Simulation summary

Q: What does PET-OMAD-S (machine-learned potential) give for MgWPd$_6$ (P4/mmm)?
A: The lowest optical phonon at the zone centre (negative if imaginary) is 109.7 cm⁻¹.

Task: estimate the PBEsol result for Mg2Zn2S3Te (P3m1) (at 2 GPa).
Answer: lowest optical phonon at the zone centre (negative if imaginary) 31.03 cm⁻¹

Q: What does r²SCAN+D3(BJ)-ATM give for Y2SiMoO8 (I-4) (-1.2% biaxial strain in the (001) plane)?
A: The lowest optical phonon at the zone centre (negative if imaginary) is 78.50 cm⁻¹, the mean electronic relative permittivity is 4.309, the long-wavelength refractive index (mean over directions) is 2.076 and the birefringence (extraordinary less ordinary index) is -0.081.

Task: estimate the HSE06 result for Au$_4$SiP (R$\bar{3}$m).
Answer: lowest optical phonon at the zone centre (negative if imaginary) 41.58 cm⁻¹